Relaxed structures from a DFT study of RuCpEt(CO)2 adsorbed on TiN(111), with a full layer of NH in the places of the next N

They can include metastable forms and reference structures, such as a clean host or a free molecule. Learned potentials proposed many of the starting structures, and made any amorphous part.

A slab (C9H22N48O14RuTi48), relaxed in r2SCAN+rVV10 with the first 48 atoms held:
142
Lattice="10.3475 0 0 -5.1737 8.9612 0 0 0 31" pbc="T T F"
O 1.725 0 5
O 6.898 0 5
O -0.862 1.494 5
O 4.311 1.494 5
O 1.725 2.987 5
O 6.898 2.987 5
O -0.862 4.481 5
O 4.311 4.481 5
O -3.449 5.974 5
O 1.725 5.974 5
O -0.862 7.468 5
O 4.311 7.468 5
Ti 3.449 0 5.95
Ti 8.623 0 5.95
Ti 0.862 1.494 5.95
Ti 6.036 1.494 5.95
Ti -1.725 2.987 5.95
Ti 3.449 2.987 5.95
Ti 0.862 4.481 5.95
Ti 6.036 4.481 5.95
Ti -1.725 5.974 5.95
Ti 3.449 5.974 5.95
Ti -4.311 7.468 5.95
Ti 0.862 7.468 5.95
N 0 0 7.17
N 5.174 0 7.17
N 2.587 1.494 7.17
N 7.761 1.494 7.17
N 0 2.987 7.17
N 5.174 2.987 7.17
N -2.587 4.481 7.17
N 2.587 4.481 7.17
N 0 5.974 7.17
N 5.174 5.974 7.17
N -2.587 7.468 7.17
N 2.587 7.468 7.17
Ti 1.725 0 8.389
Ti 6.898 0 8.389
Ti -0.862 1.494 8.389
Ti 4.311 1.494 8.389
Ti 1.725 2.987 8.389
Ti 6.898 2.987 8.389
Ti -0.862 4.481 8.389
Ti 4.311 4.481 8.389
Ti -3.449 5.974 8.389
Ti 1.725 5.974 8.389
Ti -0.862 7.468 8.389
Ti 4.311 7.468 8.389
N 3.449 -0.001 9.611
N 8.623 0 9.608
N 0.863 1.494 9.608
N 6.035 1.494 9.611
N -1.725 2.988 9.611
N 3.45 2.988 9.611
N 0.863 4.482 9.611
N 6.037 4.481 9.613
N -1.725 5.974 9.613
N 3.45 5.974 9.61
N -4.311 7.467 9.611
N 0.862 7.468 9.611
Ti -0.002 0.005 10.828
Ti 5.172 0.001 10.835
Ti 2.586 1.494 10.832
Ti 7.76 1.492 10.831
Ti 0.003 2.989 10.831
Ti 5.175 2.988 10.838
Ti -2.587 4.482 10.842
Ti 2.588 4.483 10.834
Ti 0.001 5.974 10.837
Ti 5.175 5.973 10.839
Ti -2.585 7.467 10.84
Ti 2.588 7.47 10.832
N 1.725 0.002 12.046
N 6.899 0.001 12.049
N -0.861 1.492 12.046
N 1.725 2.988 12.049
N 1.725 5.974 12.05
N 4.31 7.469 12.046
N 4.312 1.494 12.05
N 6.896 2.988 12.053
N -0.862 4.483 12.053
N 4.314 4.482 12.056
N -3.447 5.971 12.06
N -0.863 7.467 12.056
Ti 3.457 0.011 13.285
Ti 0.867 1.493 13.281
Ti 6.046 1.5 13.284
Ti -1.719 2.984 13.269
Ti 3.45 2.992 13.28
Ti 0.859 4.479 13.284
Ti 6.036 4.489 13.308
Ti -1.724 5.984 13.306
Ti 3.442 5.977 13.285
Ti -4.31 7.474 13.27
Ti 0.864 7.474 13.28
Ti 3.453 8.96 13.281
N 5.178 0.005 14.355
N 2.589 1.496 14.351
N 7.765 1.494 14.354
N -0.001 2.984 14.354
N 5.175 2.987 14.364
N -2.584 4.477 14.355
N 2.582 4.481 14.355
N 0.001 5.974 14.363
N 5.168 5.982 14.356
N -2.589 7.478 14.356
N 2.586 7.467 14.351
N -5.172 8.959 14.355
H 2.556 1.49 15.364
H 7.773 1.461 15.368
H 0.01 2.949 15.368
H 5.125 2.9 15.373
H 7.842 4.336 15.354
H 2.578 4.468 15.37
H 0.084 5.963 15.375
H 5.135 6.09 15.364
H 2.585 7.476 15.365
H -2.683 7.551 15.363
H 0.002 8.952 15.37
H 5.164 8.958 15.369
H 6.104 4.673 16.613
H -1.943 6.028 16.634
O 1.872 0.873 17.472
C 6.615 5.029 17.497
C -2.514 5.748 17.508
O 3.378 7.625 17.536
C 4.471 7.427 17.845
C -3.627 8.778 17.805
Ru 6.207 7.105 18.391
C 6.187 4.863 18.855
C -2.179 6.033 18.873
H 5.299 4.343 19.181
H -1.298 6.553 19.214
C 7.156 5.469 19.691
H 4.938 8.859 20.057
C 5.669 8.071 20.243
H 2.174 0.477 20.44
H 7.109 5.53 20.768
H 5.163 7.298 20.828
C -3.491 8.64 21
H -2.732 7.884 21.215
H 1.366 0.102 21.961

A slab (C9H22N48O14RuTi48), relaxed in r2SCAN+rVV10 with the first 48 atoms held:
142
Lattice="10.3475 0 0 -5.1737 8.9612 0 0 0 31" pbc="T T F"
O 1.725 0 5
O 6.898 0 5
O -0.862 1.494 5
O 4.311 1.494 5
O 1.725 2.987 5
O 6.898 2.987 5
O -0.862 4.481 5
O 4.311 4.481 5
O -3.449 5.974 5
O 1.725 5.974 5
O -0.862 7.468 5
O 4.311 7.468 5
Ti 3.449 0 5.95
Ti 8.623 0 5.95
Ti 0.862 1.494 5.95
Ti 6.036 1.494 5.95
Ti -1.725 2.987 5.95
Ti 3.449 2.987 5.95
Ti 0.862 4.481 5.95
Ti 6.036 4.481 5.95
Ti -1.725 5.974 5.95
Ti 3.449 5.974 5.95
Ti -4.311 7.468 5.95
Ti 0.862 7.468 5.95
N 0 0 7.17
N 5.174 0 7.17
N 2.587 1.494 7.17
N 7.761 1.494 7.17
N 0 2.987 7.17
N 5.174 2.987 7.17
N -2.587 4.481 7.17
N 2.587 4.481 7.17
N 0 5.974 7.17
N 5.174 5.974 7.17
N -2.587 7.468 7.17
N 2.587 7.468 7.17
Ti 1.725 0 8.389
Ti 6.898 0 8.389
Ti -0.862 1.494 8.389
Ti 4.311 1.494 8.389
Ti 1.725 2.987 8.389
Ti 6.898 2.987 8.389
Ti -0.862 4.481 8.389
Ti 4.311 4.481 8.389
Ti -3.449 5.974 8.389
Ti 1.725 5.974 8.389
Ti -0.862 7.468 8.389
Ti 4.311 7.468 8.389
N 3.45 -0.001 9.612
N 8.622 0 9.61
N 0.862 1.494 9.61
N 6.035 1.492 9.611
N -1.724 2.988 9.609
N 3.449 2.987 9.61
N 0.862 4.482 9.611
N 6.037 4.481 9.608
N -1.723 5.976 9.613
N 3.448 5.975 9.61
N -4.31 7.468 9.61
N 0.862 7.468 9.613
Ti 0.002 0.001 10.829
Ti 2.586 1.496 10.833
Ti 7.763 1.493 10.834
Ti 0 2.989 10.832
Ti 5.172 2.992 10.83
Ti 2.586 4.481 10.832
Ti 7.759 4.479 10.833
Ti 0 5.977 10.845
Ti 5.175 5.974 10.828
Ti -2.586 7.47 10.839
Ti 2.59 7.469 10.838
Ti 0 8.96 10.844
N -0.861 1.494 12.048
N 4.308 1.494 12.049
N 1.724 2.988 12.049
N 6.899 2.99 12.046
N 4.313 4.48 12.047
N -3.449 5.973 12.049
N 4.312 7.468 12.045
N 1.726 0.002 12.051
N -0.862 4.482 12.052
N 1.723 5.977 12.056
N -0.861 7.469 12.067
N 1.725 8.958 12.055
Ti 3.446 -0.001 13.302
Ti 8.62 0.011 13.282
Ti 0.861 1.493 13.28
Ti 6.046 1.507 13.269
Ti -1.716 3.001 13.281
Ti 3.456 2.983 13.282
Ti 0.872 4.479 13.287
Ti 6.04 4.487 13.283
Ti -1.721 5.98 13.293
Ti 3.449 5.967 13.271
Ti 0.866 7.476 13.317
Ti 6.021 7.47 13.268
N 7.762 1.499 14.348
N 5.175 0.012 14.351
N 2.588 1.492 14.358
N 0.003 2.986 14.356
N 5.177 2.986 14.353
N -2.587 4.484 14.358
N 2.591 4.478 14.353
N 0.003 5.97 14.363
N 5.171 5.977 14.355
N -2.597 7.467 14.357
N 2.593 7.469 14.36
N 5.17 8.959 14.355
H 5.185 0.188 15.349
H 10.344 0.002 15.37
H 2.548 1.528 15.37
H 7.777 1.53 15.361
H -0.005 2.977 15.371
H 5.169 2.981 15.368
H 2.597 4.428 15.367
H 7.748 4.427 15.371
H -0.002 5.914 15.377
H 5.163 5.94 15.369
H -2.774 7.392 15.353
H 2.751 7.391 15.358
H -1.314 7.916 16.576
H 1.331 7.89 16.676
O 3.016 2.908 17.433
O 7.288 2.881 17.409
C -0.73 7.966 17.484
C 0.682 7.953 17.537
C 3.84 2.177 17.778
C 6.46 2.158 17.763
Ru 5.145 1.01 18.366
C -1.222 8.07 18.826
C 1.078 8.047 18.911
H -2.259 8.09 19.123
H 2.09 8.042 19.284
C -0.104 8.102 19.695
H 4.965 3.203 19.985
C 5.17 2.152 20.196
H 7.315 2.434 20.414
H 4.325 1.774 20.777
H -0.144 8.195 20.769
C 6.47 2.026 20.972
H 6.713 0.989 21.212
H 6.412 2.573 21.921
